Within HSE06 on r2SCAN+rVV10 geometries, a freestanding (101)-oriented monoclinic HfO$_{2}$ (P21/c) thin film with a thickness of 5 cation layers (clean surface) (remark: not checked against measurements) is found to have a surface energy per unit area (mean of both faces) of 1.66 J/m2, an excess energy over the monoclinic bulk crystal (space group P21/c) of 847.9 meV per cation and a magnitude of the vacuum-level step across the film of 0.76 eV.
Within PBEsol on r2SCAN+rVV10 geometries, an unsupported 6-cation-layer (100) slab cleaved from ferroelectric o-Hf$_{0.5}$Zr$_{0.5}$O$_{2}$ (Pca21) (polar c axis, alternating Hf and Zr planes, under +1.5% biaxial strain, clean surfaces) (remark: not checked against measurements; it may have no barrier to the lower form; only metastable) is found to have a surface energy per unit area (mean of both faces, relative to the equally strained crystal) of 1.53 J/m2, a total energy referenced to the zero-strain bulk monoclinic phase (space group P21/c) of 496.5 meV per cation and a vacuum level on the side the polarization points toward minus that on the opposite side of -0.16 eV.